Calculated properties

Within DFT (r2SCAN), hexaindium heptasulfide (In$_{6}$S$_{7}$) in P2$_{1}$/m (biaxially strained by -2.25% in the (010) plane) is found to have an energy relative to the unstrained structure of 6.643 meV per atom and an average in-plane stress (σ$_{xx}$ + σ$_{yy}$)/2 (tensile > 0) of -2.004 GPa. MoTi$_{4}$HfSi$_{4}$ in P4/m (uniaxial strain ε = +1.2% along [110]) was studied in MACE-MPA-0 (machine-learned potential), where its energy relative to the unstrained structure equals 1.582 meV per atom and its uniaxial stress (tension positive) equals 2.738 GPa.